Computed values

According to RPBE//rev-vdW-DF2, the reaction Ru(PhEt)(chd)* → Ru(PhEt)* + chd* on Ru(0001) precovered with 0.6 PhEt per nm² (1.59 nm² cell, PhEt: ethylbenzene, chd: 1,3-cyclohexadiene) (remark: the barrier may be too high, as the path starts above the reactants' lowest state; further bonds break past the saddle; the reactant is unbound in this method, so this means little) has an activation energy from the adsorbed reactant of 4.13 eV.
At the r²SCAN+rVV10 level, the reaction O-H* + Ti(C5Me5)(OMe)3 → O-Ti(C5Me5)(OMe)2* + MeOH (first ligand exchange) on hydroxylated (001) surface of anatase TiO2, bearing 4.7 terminal OH groups per square nanometre (surface supercell of 1.28 nm²) shows a length of the newly formed Ti-O bond in the product of 2.02 Å.
At the HISS level, near-interfacial Cu_i defect in an a-Al2O3/a-InGa3Zn2O8 stack (1.0 Å into the amorphous InGa3Zn2O8 from interface 2, bonded to 4 O at charge +3, bonded to 2 O at charge +1, Fermi level at the VBM of amorphous InGa3Zn2O8, against fcc Cu) (remark: one site in one model; includes a wider rearrangement of the stack; the defect moves or rebonds away from this site; not converged with the cell's size; a hybrid's energy for a metal is a doubtful reference; not checked against measurements) shows an E_f (q = +3) of -6.15 eV and an E_f (q = +2) of -5.66 eV.
At the PBEsol level, the band of the Hf-N stretch of N bonded to two C and Hf (3 modes per cell) at the reacting site after the step O-H* + Hf(NEtMe)4 → O-Hf(NEtMe)3* + HNEtMe on Si(100)-(2×1) with coadsorbed OH and H (one pair per dimer, all OH along one edge of the dimer row) (simulation cell of 1.2 nm²) (remark: not checked against measurements; the product may have lower forms; rough, from few k-points) shows an IIR per cell (in-plane, x + y) of 91 km/mol.
According to RPBE on r²SCAN geometries, vacancy-mediated chromium diffusion in VN (space group P-6m2) (substituting for V, as a complex with a vacant V site) (remark: not checked against measurements) has a vacancy–solute binding energy, positive for attraction of 0.04 eV.
At the r²SCAN+rVV10 level, the band of the O-H stretch of hydrogen-bonded OH bonded to Hf and Si (one mode per cell) at the reacting site before the step O-H* + O-Hf(OH)3* → (O)2Hf(OH)2* + H2O (earlier: HfCl4 binds at O-H and loses Cl as HCl, then H2O replaces the grafted group's Cl with OH, releasing HCl (three times)) on amorphous SiO2 surface with 4.1 OH groups per nm² (simulation cell of 1.5 nm²) (remark: one small patch, and a learned potential made the glass) shows a ⟨d⟩ of the stretching bonds of 0.978 Å, an axial component of the bond's Cartesian interatomic force constant of 41.8 eV/Å² and a H···O hydrogen bond distance of 1.93 Å.
According to r²SCAN+rVV10//rev-vdW-DF2, AlI3 adsorbed on Al/Cu-terminated θ-CuAl2(101) (remark: the same calculation in rev-vdW-DF2 missed its lab check on binding energies) has a harmonic Gibbs free energy of adsorption at 10 Pa and 200 °C of -0.83 eV, a harmonic Gibbs free energy of adsorption at 10 Pa and 300 °C of -0.57 eV and a harmonic Gibbs free energy of adsorption at 10 Pa and 400 °C of -0.32 eV.
At the r²SCAN+rVV10//rev-vdW-DF2 level, CH2C(O)O(ads) → CHC(O)O(ads) + H(ads) on the Ir(100) surface (remark: not checked against measurements) shows a reaction energy E_rxn, non-interacting separate adsorbates of -0.23 eV.
At the r2SCAN level, Pt on one Ni site paired with N displaced from the center of a second, vacant Ni site in NiSi (space group Pnma) (MnP prototype, 96 sites in the supercell, d = 3.56 Å, site distance 3.85 Å, common host neighbours: 1, 3 Si + 1 Ni around N) shows a d_min(N-Si) of 1.80 Å and an off-centre shift of nitrogen relative to its lattice site of 1.03 Å.
At the RPBE level, an oxygen vacancy close to the Si(001)–SiO2 interface in structural model 3 (0.9 Å into the Si from interface 1, total charge 0, reaction: among the atoms of Si-Si + NH3, a step that breaks N-H and forms Si-H) (remark: one path at one site in one model; a more direct path may be much lower; not checked against measurements) shows an ETS − E(site⁰) − E(NH3, gas) of 1.11 eV.
According to LDA on r²SCAN+rVV10 geometries, a freestanding Hf0.5Zr0.5O2 membrane with (001) faces and 2 cation layers, derived from the antipolar orthorhombic Pbca polymorph (10.0 x 5.2 x 5.1 Å reference cell for hkl, interleaved Hf and Zr planes, uncovered surfaces) (remark: not checked against measurements; the film left that phase as it relaxed, and what it became depends on the search) has a surface excess energy per unit area relative to the parent crystal, averaged over both sides of 1.498 J/m^2, a ΔE_tot w.r.t. the bulk P21/c phase of 1254.5 meV per cation and a magnitude of the vacuum-level offset between the two faces of 0.00 eV.
According to PBEsol at r²SCAN's lattice, Mg_B–H_i in c-BN (charge -2, Cs symmetry, local vibrational mode: the 3rd highest of 3, a bend or wag of H across its bond to B) has a harmonic wavenumber ν̃ of 1715 cm^-1.
At the LAK on r²SCAN geometries level, an O atom (bonded to 3 Ga; 3.34 Å from the defect) at interstitial H (charge -1; as H on metal; nearest metals Ga at 1.6 Å, Zn at 2.5 Å, Zn at 3.0 Å, Zn at 3.1 Å and Zn at 3.2 Å) in amorphous gallium-zinc oxide (2:1 Ga:Zn) (remark: such values missed their lab check; a learned potential made the glass; usually not the lowest form at this charge) shows a ¹⁷O quadrupole coupling constant (C_Q) of 5.32 MHz.
According to r2SCAN, lattice diffusion of Mg in Rh (remark: this method missed its lab check) has an Em of the Mg–vacancy complex on Rh sites of 1.85 eV.
According to transition-state theory on r²SCAN+rVV10, the ligand transfer F* + AlCl(CH3)2 → CH3* + AlFCl(CH3), which hands CH3 to a top Zr atom (originally bonded to 5 F and 3 O; already with 2 CH3 in place of as many F) on fluorinated (-111) surface of monoclinic ZrO2 with 18.0 F atoms per nm² (cell area 1.33 nm²) (remark: this method missed its lab check on barriers; a higher saddle may lie on the way; a surface atom is also pulled from its site; the barrier may be largely the molecule's release from another site; the products lie above the transition state; the starting surface has a lower form; the surface is metastable, as it has a lower form) has a log10 of the rate per vacant site in s⁻¹ for barrier crossing from the gas phase, 1 Torr and 250 °C of -2.9, a log10 of the rate per vacant site in s⁻¹ for barrier crossing from the gas phase, 1 Torr and 350 °C of -2.5, a log10 of the unimolecular rate constant in s⁻¹ at 150 °C, adsorbed state to transition state of -6.4, a log10 of the unimolecular rate constant in s⁻¹ at 250 °C, adsorbed state to transition state of -2.9 and a log10 of the unimolecular rate constant in s⁻¹ at 350 °C, adsorbed state to transition state of -0.4.
According to r2SCAN, an O atom (bonded to 3 In and 1 Zn; 3.95 Å from the defect) at interstitial H (charge +1; as a hydroxyl; nearest metals Zn at 2.6 Å, Ga at 2.8 Å, In at 2.8 Å, In at 2.8 Å and Ga at 2.9 Å) in amorphous In-Ga-Zn oxide (In:Ga:Zn = 2:1:3) (remark: not checked against measurements; a learned potential made the glass; includes a lasting rearrangement of the glass; without the cell's charged background, about 0.2 eV higher per unit of positive charge; with the core hole its sign may differ) has an initial-state O 1s core-level binding energy shift relative to the O average in the defect-free film of 0.35 eV and an initial-state chemical shift of the O 1s XPS binding energy from the same atom's defect-free value of -0.02 eV.
At the LAK on r²SCAN geometries level, a Ga atom (bonded to 5 O; 2.79 Å from the defect) at interstitial H (charge +1; as a hydroxyl; nearest metals Ga at 2.4 Å, Ga at 2.5 Å, Ga at 2.8 Å, Ga at 3.0 Å and Ga at 3.1 Å) in non-crystalline Ga2O3 (remark: such values missed their lab check; a learned potential made the glass; includes a lasting rearrangement of the glass) shows a ⁷¹Ga quadrupole coupling C_Q (eQV_zz/h) of -16.2 MHz.
At the r2SCAN level, S in place of Si at the coincidence-lattice heterointerface of C54 TiSi2(001) and N-terminated TiN(111) (energetically most stable site, solute density 1 per 1.38 nm², commensurate at 7:19 surface cells, rotated through 4.2°, TiN lattice strained by -3.1% and -3.6%, axes labelled so a < b < c) (remark: an idealized interface, with no sites tried inside the TiN) shows a distance between the sulfur solute and its closest titanium neighbor of 2.38 Å, a distance between the sulfur solute and its closest silicon neighbor of 2.86 Å, a net atomic charge of the S solute (Bader) of -1.22 e and a S solute Voronoi volume of 15.8 Å³.
According to r²SCAN ΔSCF on r²SCAN+rVV10 geometries, a C atom (in C4H12N2Sb; bonded to 3 H and N; one of 4 alike) of the adsorbed product of the step O-H* + Sb(NMe2)3 → O-Sb(NMe2)2* + HNMe2 on hydroxylated α-Al2O3(0001), with 15.3 bridging OH per nm² (coverage 0.73 per nm²) (remark: its lab check passed, but had no case like this; the product may have lower forms; less sure, as electrons probably drifted into a level that the hole pulls down) has an EB(C 1s) (adsorbate-free surface E_vac = 0, calibrated to one experimental line) of 290.12 eV.
According to RPBE//rev-vdW-DF2, the reaction CpH* → (Cp)* + H* on Si-terminated HfSi(210) (axes b < c < a) (remark: not checked against measurements) has a reaction energy E_rxn, non-interacting separate adsorbates of -0.77 eV.
According to HSE06+D3(BJ) + transition-state theory with a kT/h prefactor, an O vacancy near the interface of amorphous Al2O3 on SnO(001) (1.7 Å into the amorphous Al2O3 from interface 1, total charge +1, reaction: H in the O vacancy → the vacancy + H on a nearby anion) (remark: one path at one site in one model; not checked against measurements) has a log10 kf (kf in s⁻¹, ZPE-corrected) at 125 °C of -14.4 and a log10 kf (kf in s⁻¹, ZPE-corrected) at 400 °C of -3.0.
According to ωB97M-V/C-PCM//B3LYP-D4, the aqueous oxidation of the Si-H bond of SiH(SiH3)2-H (a cluster model of silicon) by HO2⁻ (no further explicit waters, etchant at 1 mol/L, multistep oxidation) (remark: this method missed its lab check; probably too high, as this functional overestimates saddles with a long O-O bond; with so few waters the separated reactants lie too high, so the etchant seems too reactive) has a free energy of the second transition state (formation of the H-O bond with cleavage of the Si-H and O-O bonds) with respect to the isolated reactants at 25 °C of 30.8 kJ mol⁻¹.
According to rev-vdW-DF2, solid Al(C4H11N)(StBu)3 (C4H11N has SMILES CCN(C)C) (8-formula-unit primitive cell of the Pbca molecular solid) has a mean Al-S bond length of 2.258 Å, a mean Al-N bond length of 2.057 Å, a shortest non-bonded C...H distance between molecules of 2.73 Å, a closest intermolecular H···H contact of 2.19 Å and a closest intermolecular C···C contact of 3.49 Å.
According to r2SCAN, C_O–Sr_Hf in ferroelectric orthorhombic HfO2 (C1-symmetric defect at the 4-fold O site, q = -2) has a C–O bond length at the defect of 1.598 Å and a total magnetic moment (spin contribution) of 0 Bohr magnetons.
At the HISS level, a vacancy of N next to interstitial H in β-Si3N4 (space group P63/m) (on the N site with 3 Si neighbours at a mean 1.74 Å, net spin 0 μB at charge -2 and 1 μB at charge -3) (remark: such values missed their lab check) shows a 0 K emission peak width (FWHM) for capture of a VBM hole by the -3 charge state of 0.66 eV.
At the RPBE//r²SCAN+rVV10 level, the reaction O(g) → O(surface) on O adsorbed on clean GaAs(110), coverage 8.9 nm⁻² (cell area 1.35 nm²) (remark: r2SCAN+rVV10 missed its lab check on metals; a rebuilt layer, which a real surface needn't reach) shows a mean energy of reaction for building up this coverage from zero of -5.00 eV.
According to ωB97M-V//ωB97X-D3(BJ), the gas-phase dissociation Mo(NtBu)(NMe2)2⁺ → Mo(NtBu)(NMe2) + NMe2⁺ (rearranged) (remark: not checked against measurements) has a ΔE of dissociation at 0 K of 3.19 eV.
At the transition-state theory on r²SCAN+rVV10 level, a single In atom adsorbed on monolayer 1T-HfS2 (remark: this method missed its lab check on barriers; may depend on the cell and k-mesh; only a scale, as the barrier is under 3 kT) shows a hopping rate per path in the easiest direction at 250 °C of 1.1e+11 s⁻¹ and a hopping rate per path in the easiest direction at 400 °C of 1.8e+11 s⁻¹.
According to LAK on r²SCAN geometries, the metal atom (of those within 4 Å) whose 1s level changes most at an O vacancy (charge +2) in amorphous Ga-Zn oxide (Ga:Zn = 1:2) (remark: such values missed their lab check; a learned potential made the glass; some sites include a lasting rearrangement of the glass) has an average magnitude of C_Q(⁷¹Ga) over 6 such Ga sites of 41.4 MHz, a minimum absolute ⁷¹Ga quadrupolar coupling constant C_Q among 6 sites where that atom is Ga of 13.4 MHz, a ⁷¹Ga nuclear quadrupole coupling constant C_Q (largest absolute value, 6 sites with Ga in that position) of 66.9 MHz, a std. dev. (1σ) of abs(C_Q) for ⁷¹Ga over 6 sites where the atom is Ga of 26.2 MHz, a mean absolute value of the quadrupole coupling C_Q of ⁷¹Ga at the 3 sites bonded to 3 O atoms of 65.0 MHz and a mean absolute value of the quadrupole coupling C_Q of ⁷¹Ga at the 3 sites bonded to 4 O atoms of 17.7 MHz.
At the BEEF-vdW on rev-vdW-DF2 geometries level, an ordered monolayer of the carboxylic acid C13H23F3O2 (R-COOH → RCOO* + ½ H2, R = 12,12,12-trifluorododecyl) on pristine (111) facet of Al (3.63 molecules/nm², 1 per cell) (remark: not checked against measurements; a thicker slab binds a little more weakly) shows a reaction energy per molecule relative to the uncoated surface and gas-phase molecules (negative = favorable) of -2.59 eV.
According to HSE06 on r²SCAN geometries, a Zn atom (bonded to 4 O; 3.37 Å from the defect) at two interstitial H from a split H2 (charge 0; as one H on metal and a hydroxyl; the metals nearest to either H are Zn at 1.6 Å, Zn at 1.7 Å, Zn at 2.5 Å, Zn at 2.5 Å and In at 2.7 Å) in amorphous indium-zinc oxide (1:3 In:Zn) (remark: such values missed their lab check; a learned potential made the glass; includes a lasting rearrangement of the glass) has a zinc-67 quadrupolar coupling C_Q of 18.3 MHz.
According to HSE06 on r²SCAN geometries, a Zn atom (bonded to 4 O; 3.70 Å from the defect) at an O vacancy holding two H (charge 0; as two H on metals; the missing O was bonded to 1 In, 1 Ga and 1 Zn; nearest metals Ga at 1.8 Å, Zn at 1.9 Å, In at 2.2 Å, Ga at 3.2 Å and Ga at 3.5 Å) in amorphous In-Ga-Zn oxide (In:Ga:Zn = 3:2:1) (remark: such values missed their lab check; a learned potential made the glass) has a zinc-67 quadrupolar coupling C_Q of -19.9 MHz.